Calculated properties

r²SCAN+rVV10 predicts that ScGeSe3 [P-31m, no. 162] has a calculated density of 4.71 g cm⁻³, a signed distance to the hull of all other phases (positive above) of 16 meV atom⁻¹ and an atomization energy per atom of 4.39 eV/atom.
a switching path (energies and Berry phases in r²SCAN) predicts that RbGeF3 [Pna21] has an intrinsic coercive electric field Ec of 14.9 MV/cm.